{"compound": "In₂GaAs₃", "space_group": "I-4m2, #119", "system": "under biaxial strain of -0.8% in the (001) plane", "method": "DFT-PBE", "min. optical phonon freq. at Γ (imag. as negative) [1/cm]": 49.09}
{"compound": "Li2S", "space_group": "Fm-3m", "system": "on the lattice of Li2Se", "method": "MACE-MPA-0 (machine-learned potential)", "min. optical phonon freq. at Γ (imag. as negative) [1/cm]": 207.3}
{"compound": "alpha-magnesium chloride", "system": "external pressure of 1 GPa", "method": "BLYP+D3(BJ)", "min. optical phonon freq. at Γ (imag. as negative) [1/cm]": 171.4}
{"compound": "GaAlNP", "space_group": "P3m1, #156", "system": "+3% [0001] uniaxial strain, lateral dimensions fixed", "method": "DFT-PBEsol", "min. optical phonon freq. at Γ (imag. as negative) [1/cm]": 121.9}